First-principles data

Ruddlesden-Popper Ba2ZrO4 (space group I4/mmm) was studied in HSE06, where its theoretical smallest direct gap equals 4.79 eV and its theoretical E_gap with SO coupling equals 4.60 eV.
Within r2SCAN, the (110) surface of MnIrTe (space group F-43m) is found to have a specific surface energy of 0.92 J m⁻².
Within r2SCAN, Sr2(AsO4)Cl (space group Pbcm) is found to have a theoretical electronic band gap of 5.01 eV.
Within r2SCAN, the (001) surface of Ti9Zn6Sn2N6 (space group P-1) (remark: on (001), next to Sn and Zn) is found to have a r²SCAN co-adsorption energy of adjacent H2 fragments of 0.13 eV.
Within PBEsol, Sc6HfZr2 (space group Amm2) is found to have a magnetic moment of 0.00 μB per atom.
Within r2SCAN, MnRh2Hg (space group P21/m) is found to have a volume per atom of 15.7 Å^3/atom.
Within r2SCAN+U+rVV10, Ag2MnTeO6 (space group P6322) is found to have a G-modulus of 25 GPa and a Young modulus of 69 GPa.
Within r2SCAN+U, at the ground state's structure, Li3La(CN2)3 (space group R3c) is found to have an estimated depth of the Ce³⁺ 5d level below the conduction band edge of 0.38 eV.
Within r2SCAN+rVV10, KAuIn2SeS3(11-20) surface (space group P3m1) is found to have a specific surface energy of 0.53 J m⁻².
Within r2SCAN+rVV10, HgBe2Te3 (space group Imm2) is found to have a theoretical electronic band gap of 1.14 eV.
KYZnTe3 (space group Cmcm) was studied in r2SCAN, where its r2SCAN electronic dielectric constant equals 6.37.
Sb2Te3 (space group C2/m) was studied in rev-vdW-DF2, where its formation energy per atom equals -0.10 eV per atom. Experimentally, Sb2Te3 (rhombohedral, R-3m) has a formation enthalpy of -56.5 kJ/mol (298 K).
Within r2SCAN, the (11-3) surface of Dy15AsO24 (space group P1) is found to have a specific surface energy of 1.07 J m⁻².
Within r2SCAN, In3GaO6 (space group Cm) is found to have a magnetic moment of 0.00 μB per atom.
LiSn2Te3(010) surface (space group Immm) was studied in r2SCAN+rVV10, where its specific surface energy equals 0.37 J m⁻².
Within r2SCAN+rVV10, LiBeB5As (space group C2/m) is found to have a magnetic moment of 0.00 μB per atom.
InAl(BO3)2 (space group R32) was studied in DD-r2SCANH with spin-orbit coupling, where its theoretical electronic band gap equals 7.33 eV.
Within r2SCAN, Ba8ZnB6N12(100) surface (space group Fd-3m) (remark: perhaps lowered by a distortion) is found to have a specific surface energy of 0.88 J m⁻².
CuAlP4 (space group P21/c) was studied in r2SCAN, where its magnetic moment equals 0.00 μB per atom.
Within r2SCAN+rVV10, Cs2La2S3 (space group P-3m1) is found to have a magnetic moment of 0.00 μB per atom.
Cs12Ag5BiCuV5Te24 (space group P1) was studied in r2SCAN+rVV10, where its bulk elastic modulus equals 14 GPa.
The (01-14) surface of Y6AuTe5 (space group P-3m1) was studied in r2SCAN (remark: on (01−14), next to Y), where its DFT-r2SCAN reaction barrier for H2 dissociation starting from the free molecule and clean surface equals 0.14 eV, its dissociation barrier of adsorbed H2 (r2SCAN) equals 0.30 eV and its r²SCAN transition state energy for dissociative chemisorption of H2 equals 0.14 eV.
Within r2SCAN, LiSrCaZnPN4 (space group P21) is found to have a magnetic moment of 0.00 μB per atom.
Within r2SCAN+rVV10, Ga2Te3 (space group I-42d) is found to have a bulk elastic modulus of 35 GPa.